Formula; Space group; Case; Functional; Result; experiment
trigonal C4Si3Ta; P3m1, no. 156; -; GFN1-xTB (tight binding); "average DOS within approximately ±0.2 eV of the Fermi level 0.457 states/eV per atom; G_Hill 77.06 GPa; E_VRH 202.1 GPa; single-crystal elastic constant C11 305.4 GPa; single-crystal elastic constant C12 128.2 GPa; single-crystal elastic constant C13 93.51 GPa"; -
diamond-structure Pb; Fd-3m; -; r²SCAN+rVV10; "average DOS within approximately ±0.2 eV of the Fermi level 0.242 states/eV per atom; mean carrier speed at the Fermi energy 9.042 10⁵ m/s; G_Hill 9.62 GPa; E_VRH 26.22 GPa; single-crystal elastic constant C11 39.51 GPa; single-crystal elastic constant C12 28.20 GPa"; Pb (Fm-3m): shear modulus = 5.4 GPa (polycrystal, rolled), Young's modulus = 16 GPa (thin rod)
Nb; Im-3m; -; WC; "average DOS within approximately ±0.2 eV of the Fermi level 1.484 states/eV per atom; mean carrier speed at the Fermi energy 5.711 10⁵ m/s; G_Hill 27.62 GPa; E_VRH 78.86 GPa; single-crystal elastic constant C11 261.1 GPa; single-crystal elastic constant C12 142.0 GPa"; shear modulus = 38.25 GPa (polycrystal, averaged literature data, extrapolated to 0 K with empirical linear temperature law), Young's modulus = 103 GPa (wire), C11 = 246 GPa (single crystal, 298 K, adiabatic), C12 = 135 GPa (single crystal, 300 K)
rutile O2Ru; -; ε_biax = +1% in the (001) plane; PBE; average DOS within approximately ±0.2 eV of the Fermi level 0.605 states/eV per atom; -
hexagonal ReSe2Te2W; P-6m2, no. 187; -; rev-vdW-DF2; average DOS within approximately ±0.2 eV of the Fermi level 0.433 states/eV per atom; -
hexagonal GePt6Si2; P-62m, no. 189; -; BLYP; average DOS within approximately ±0.2 eV of the Fermi level 0.209 states/eV per atom; -
InBNSb; Pmm2; -; r2SCAN; average DOS within approximately ±0.2 eV of the Fermi level 0.312 states/eV per atom; -
orthorhombic ordered Ba0.5Sr0.5RuO3; Amm2, no. 38; uniaxial strain ε = +0.5% along [100]; PBE; "average DOS within approximately ±0.2 eV of the Fermi level 0.617 states/eV per atom; spin polarization near the Fermi level -8.05 %; largest on-site spin moment 0.245 Bohr magnetons; energy relative to the unstrained structure 0.259 meV/atom; uniaxial normal stress (compression negative) 1.224 GPa"; -